Computed values

3C-silicon carbide, phosphorus substituting for silicon neighboring a carbon-site vacancy (PSi–VC), 3C polytype, charge +2, spin 1/2, about C3v symmetry, nucleus: Si with 4 C at 1.88 to 1.89 Å, 4.43 Å from the atom with the most spin, mean of 3 alike / r2SCAN on HSE06 geometries / integrated spin magnetization in the atom's Voronoi volume 0.002 electrons
baddeleyite-type hafnium oxide, tungsten substituting for hafnium neighboring an oxygen-site vacancy (WHf–VO), charge -1, spin 3/2, on the O site with 3 Hf at a mean 2.08 Å, about C1 symmetry, nucleus: Hf with 7 O at 2.05 to 2.25 Å, 3.31 Å from the atom with the most spin / r2SCAN on HSE06 geometries / integrated spin magnetization in the atom's Voronoi volume 0.017 electrons